First-principles data

Formula, System, Functional, Remark, Result
chlorine-covered silicon (110) surface, "reaction GeH2(g) + Cl* → GeH2Cl* (insertion in a surface bond) at a surface Si atom, 1.25 nm² surface cell", RPBE//r2SCAN+rVV10, not checked against measurements; includes the strain of a crowded layer, "activation energy with respect to the adsorbed reactant 0.90 eV; apparent barrier referenced to separated reactants 0.96 eV; reverse barrier 0.09 eV; E_a,overall (largest energy increase from any state to a later one) 0.96 eV"
CH₃NHC* dissociation to CH₃NC* + H* at the (0001) surface of cobalt, -, rev-vdW-DF2, -, "N–H distance in the transition state, breaking bond 1.44 Å; TS imaginary mode frequency with a frozen slab (absolute value) 1323 cm^-1; Q_ads^TS (Bader, net) -0.51 e; ΔZPE‡ (forward) -0.19 eV"
polar orthorhombic (Pca21) HfO₂ with Ba on 3.12% of the cation sites and compensating vacancies on 1.56% of the O sites, "(111)-oriented film, ε = +1% (biaxial), one Hf₃₁BaO₆₃ special quasirandom structure, monodomain, x1 along the long cell axis, x3 along P referenced to fluorite", r2SCAN+rVV10, -, "clamped-ion e33 0.58 C m⁻²; e33, ionic part -1.94 C m⁻²; clamped-ion elastic constant C33 429 GPa"
Fe in place of Ti paired with a vacancy of O at the 180° domain wall on (100) in tetragonal BaTiO3, "with a and b clamped to SrTiO3, charge +1, defect at (0.5, 0.5, 0.5) and (0.5, 0.5, 0) of the non-polar parent's cell, one defect per 65 Å² of wall, wall moving held flat", r2SCAN on r2SCAN+rVV10 geometries, "not checked against measurements; the defect partly reverses its neighbours; uncorrected for its images' field, which can attract the wall", "E_a for the wall step through the defect, easier direction 0.146 eV; domain-wall step barrier through the defect, harder direction 0.147 eV; overall energy barrier for the domain wall to pass the defect, easier direction 0.335 eV; overall DW propagation barrier across the defect site (harder direction) 0.363 eV"